Computed values

| Formula | Symmetry | Case | Theory | Remark | Substitutional energy [eV] |
|---|---|---|---|---|---|
| CaMgF4 | Cmmm | antimony substitutional on magnesium, 1 out of 4 | PET-OMat-S (machine-learned potential) | - | 5.72 |
| In4GaAlAs6 | P3m1 | silicon substitutional on indium (site 3 of 4), 1 out of 12 | DFT-LDA | - | 0.79 |
| cubic Laves phase HfFe2 | - | zinc substitutional on iron, 1 out of 16 | GGA-PBE | - | 0.55 |
| SnSi3 | P21/m | gallium substitutional on tin, 1 out of 8 | GGA-PBEsol | - | -0.73 |
| PtNiAl2 | I4/mmm | gallium substitutional on platinum, 1 out of 8 | MACE-MPA-0 (machine-learned potential) | doubtful: it relaxed to a cell whose proportions differ from the given one's by over 8% | 2.61 |
| Si6CGe5 | Pmm2 | boron substitutional on silicon (site 2 of 4), 1 out of 12 | rSCAN | doubtful: it includes the strain energy of another functional's geometry | 1.73 |
| Mg5Hg3 | P63/mcm | aluminum substitutional on mercury, 1 out of 12 | MACE-MPA-0 (machine-learned potential) | - | 0.70 |
| pyrite-type gold diantimonide | - | germanium substitutional on antimony, 1 out of 16 | GGA-PBE | - | 0.26 |
| Pb4SnSe5 | R-3m | iodine substitutional on selenium (site 2 of 3), 1 out of 20 | SevenNet-0 (machine-learned potential) | - | -0.03 |
| In3GaP4 | Amm2 | iron substitutional on gallium, 1 out of 4 | GGA-PBEsol | - | 1.83 |
| LiSb | P4/mmm | gold substitutional on lithium, 1 out of 16 | DFT-LDA | doubtful: it includes the strain energy of another functional's geometry | 1.44 |
| CdMg3O4 | P-4m2 | Al substituting for Mg (site 2 of 2), 1 in 12 | r²SCAN | - | -0.60 |